First-principles data

crystal	space group	system	functional	result
Al3AsSb2	P3m1, No. 156	1 GPa	HSE06 hybrid DFT	calculated minimum direct band gap 1.155 eV
TiHg	Pmma, No. 51	in the TiAu lattice	PBEsol+DMFT	maximum long-time d-shell magnetic moment in the paramagnetic phase 0.562 μ_B; maximum short-time (τ = 0) d-shell moment 1.802 μ_B; mass enhancement m*/m 1.605